Calculated properties

Q: What does PBEsol give for Cd2SrAs2O8 in R-3, No. 148?
A: The mean electron mass is 0.28 electron masses.

Task: estimate the r2SCAN+D3(BJ) result for Pt2SnS6 in C2/m, No. 12.
Answer: mean electron mass 0.62 electron masses